Calculated properties

## CaZrN2 (P4/mmm), P2/m order with 67% unlike pairs
PET-OMAD-S (machine-learned potential) results
energy relative to the R-3m order: 233.2 meV/atom

## Y2SbTe (P4/mmm)
RPA@r²SCAN results
energy relative to the R-3m order: -5.984 meV/atom